DFT results

Compound	Symmetry	Functional	Result
trigonal ScCu8Ga3	#156	r²SCAN	imaginary part of the dielectric constant due to interband transitions at 3 eV 9.8; imaginary part of the dielectric constant due to interband transitions at 5 eV 7.3
monoclinic Sc4NiGa	#11	r²SCAN	imaginary part of the dielectric constant due to interband transitions at 0.5 eV 52; imaginary part of the dielectric constant due to interband transitions at 0.75 eV 40; imaginary part of the dielectric constant due to interband transitions at 1 eV 36; imaginary part of the dielectric constant due to interband transitions at 1.25 eV 29; imaginary part of the dielectric constant due to interband transitions at 1.5 eV 24; imaginary part of the dielectric constant due to interband transitions at 2 eV 17
tetragonal FePd2Au2	#139	r²SCAN	imaginary part of the dielectric constant due to interband transitions at 0.5 eV 101; imaginary part of the dielectric constant due to interband transitions at 0.75 eV 49; imaginary part of the dielectric constant due to interband transitions at 1 eV 42; imaginary part of the dielectric constant due to interband transitions at 1.25 eV 38; imaginary part of the dielectric constant due to interband transitions at 1.5 eV 28; imaginary part of the dielectric constant due to interband transitions at 2 eV 16
BaMg2NiZn	P4/mmm	r²SCAN	imaginary part of the dielectric constant due to interband transitions at 3 eV 14; imaginary part of the dielectric constant due to interband transitions at 5 eV 4.4
tetragonal ZrTaMn2	#123	r²SCAN	imaginary part of the dielectric constant due to interband transitions at 0.5 eV 34; imaginary part of the dielectric constant due to interband transitions at 0.75 eV 19; imaginary part of the dielectric constant due to interband transitions at 1 eV 12; imaginary part of the dielectric constant due to interband transitions at 1.25 eV 14; imaginary part of the dielectric constant due to interband transitions at 1.5 eV 19; imaginary part of the dielectric constant due to interband transitions at 2 eV 27
monoclinic BaAu3Bi	#12	r2SCAN+rVV10	imaginary part of the dielectric constant due to interband transitions at 0.5 eV 47; imaginary part of the dielectric constant due to interband transitions at 0.75 eV 37; imaginary part of the dielectric constant due to interband transitions at 1 eV 27; imaginary part of the dielectric constant due to interband transitions at 1.25 eV 23; imaginary part of the dielectric constant due to interband transitions at 1.5 eV 20; imaginary part of the dielectric constant due to interband transitions at 2 eV 15
hexagonal Ta2GaB	#194	r²SCAN	imaginary part of the dielectric constant due to interband transitions at 0.5 eV 27; imaginary part of the dielectric constant due to interband transitions at 0.75 eV 26; imaginary part of the dielectric constant due to interband transitions at 1 eV 24; imaginary part of the dielectric constant due to interband transitions at 1.25 eV 24; imaginary part of the dielectric constant due to interband transitions at 1.5 eV 21; imaginary part of the dielectric constant due to interband transitions at 2 eV 18
orthorhombic Pd3PtSn	#62	r²SCAN	imaginary part of the dielectric constant due to interband transitions at 0.5 eV 89; imaginary part of the dielectric constant due to interband transitions at 0.75 eV 83; imaginary part of the dielectric constant due to interband transitions at 1 eV 50; imaginary part of the dielectric constant due to interband transitions at 1.25 eV 36; imaginary part of the dielectric constant due to interband transitions at 1.5 eV 34; imaginary part of the dielectric constant due to interband transitions at 2 eV 23
Y3AlN2	P63/mmc	r²SCAN	imaginary part of the dielectric constant due to interband transitions at 0.5 eV 14; imaginary part of the dielectric constant due to interband transitions at 0.75 eV 12; imaginary part of the dielectric constant due to interband transitions at 1 eV 19; imaginary part of the dielectric constant due to interband transitions at 1.25 eV 13; imaginary part of the dielectric constant due to interband transitions at 1.5 eV 14; imaginary part of the dielectric constant due to interband transitions at 2 eV 9.3
orthorhombic Sc4PtGaO	#63	r²SCAN	imaginary part of the dielectric constant due to interband transitions at 0.5 eV 17; imaginary part of the dielectric constant due to interband transitions at 0.75 eV 29; imaginary part of the dielectric constant due to interband transitions at 1 eV 27; imaginary part of the dielectric constant due to interband transitions at 1.25 eV 26; imaginary part of the dielectric constant due to interband transitions at 1.5 eV 23; imaginary part of the dielectric constant due to interband transitions at 2 eV 17
rhombohedral La2NiRh3	#166	r²SCAN	imaginary part of the dielectric constant due to interband transitions at 0.5 eV 59; imaginary part of the dielectric constant due to interband transitions at 0.75 eV 54; imaginary part of the dielectric constant due to interband transitions at 1 eV 41; imaginary part of the dielectric constant due to interband transitions at 1.25 eV 42; imaginary part of the dielectric constant due to interband transitions at 1.5 eV 40; imaginary part of the dielectric constant due to interband transitions at 2 eV 23
tetragonal Ta2CuAu	#99	r²SCAN	imaginary part of the dielectric constant due to interband transitions at 0.5 eV 47; imaginary part of the dielectric constant due to interband transitions at 0.75 eV 32; imaginary part of the dielectric constant due to interband transitions at 1 eV 27; imaginary part of the dielectric constant due to interband transitions at 1.25 eV 21; imaginary part of the dielectric constant due to interband transitions at 1.5 eV 23; imaginary part of the dielectric constant due to interband transitions at 2 eV 24
orthorhombic Y2Cu4Zn5	#71	r²SCAN	imaginary part of the dielectric constant due to interband transitions at 3 eV 7.5; imaginary part of the dielectric constant due to interband transitions at 5 eV 7.9
Sc3Ir2Zn3	P-62m	r²SCAN	imaginary part of the dielectric constant due to interband transitions at 0.5 eV 67; imaginary part of the dielectric constant due to interband transitions at 0.75 eV 55; imaginary part of the dielectric constant due to interband transitions at 1 eV 55; imaginary part of the dielectric constant due to interband transitions at 1.25 eV 44; imaginary part of the dielectric constant due to interband transitions at 1.5 eV 25; imaginary part of the dielectric constant due to interband transitions at 2 eV 15
SrNi2P4	I4/mmm	r²SCAN	imaginary part of the dielectric constant due to interband transitions at 3 eV 9.2; imaginary part of the dielectric constant due to interband transitions at 5 eV 6.9
hexagonal Ba2Mo3As3	#187	r²SCAN	imaginary part of the dielectric constant due to interband transitions at 0.5 eV 8.7; imaginary part of the dielectric constant due to interband transitions at 0.75 eV 5.6; imaginary part of the dielectric constant due to interband transitions at 1 eV 6.7; imaginary part of the dielectric constant due to interband transitions at 1.25 eV 7.2; imaginary part of the dielectric constant due to interband transitions at 1.5 eV 8.6; imaginary part of the dielectric constant due to interband transitions at 2 eV 13
hexagonal NbVCP	#187	r²SCAN	imaginary part of the dielectric constant due to interband transitions at 3 eV 14; imaginary part of the dielectric constant due to interband transitions at 5 eV 12
monoclinic H2ICl2	#15	r2SCAN+rVV10	imaginary part of the dielectric constant due to interband transitions at 0.5 eV 0.11; imaginary part of the dielectric constant due to interband transitions at 0.75 eV 0.02; imaginary part of the dielectric constant due to interband transitions at 1 eV 0.01; imaginary part of the dielectric constant due to interband transitions at 1.25 eV 0.00; imaginary part of the dielectric constant due to interband transitions at 1.5 eV 0.03; imaginary part of the dielectric constant due to interband transitions at 2 eV 0.04
orthorhombic Sc5Ir2Ga5	#71	r²SCAN	imaginary part of the dielectric constant due to interband transitions at 3 eV 14; imaginary part of the dielectric constant due to interband transitions at 5 eV 10
rhombohedral Sc4RuCu2In	#166	r²SCAN	imaginary part of the dielectric constant due to interband transitions at 3 eV 10; imaginary part of the dielectric constant due to interband transitions at 5 eV 11
ScRhIn	Cmcm	r²SCAN	imaginary part of the dielectric constant due to interband transitions at 3 eV 15; imaginary part of the dielectric constant due to interband transitions at 5 eV 9.7
V2Co2Pd	P4/mbm	r²SCAN	imaginary part of the dielectric constant due to interband transitions at 3 eV 31; imaginary part of the dielectric constant due to interband transitions at 5 eV 8.1
BaMgRhIn2	P4/mmm	r²SCAN	imaginary part of the dielectric constant due to interband transitions at 0.5 eV 9.9; imaginary part of the dielectric constant due to interband transitions at 0.75 eV 10; imaginary part of the dielectric constant due to interband transitions at 1 eV 12; imaginary part of the dielectric constant due to interband transitions at 1.25 eV 16; imaginary part of the dielectric constant due to interband transitions at 1.5 eV 16; imaginary part of the dielectric constant due to interband transitions at 2 eV 16
monoclinic Ca4Ni2Zn3	#12	r²SCAN	imaginary part of the dielectric constant due to interband transitions at 3 eV 6.3; imaginary part of the dielectric constant due to interband transitions at 5 eV 3.4